* HfO2 [Pca21], La on Hf's site, charge +1, spin 1, about C1 symmetry, nucleus: O with 2 Hf at 2.02 to 2.13 Å, 1 O at 2.29 Å and 1 La at 2.49 Å, 2.29 Å from the atom with the most spin: HSE06 (remark: a lower, rearranged state exists; the defect's images may have set the spin's place; the electron may be partly the host's own) a_iso(¹⁷O) -23.3 MHz, uniaxial hyperfine constant b of the oxygen-17 nucleus (A∥ = a + 2b) -30.1 MHz, ¹⁷O CQ -6.01 MHz, EFG asymmetry parameter η 0.54, Voronoi spin population of the atom 0.369 electrons, integrated s spin density inside the atomic PAW sphere 0.008 electrons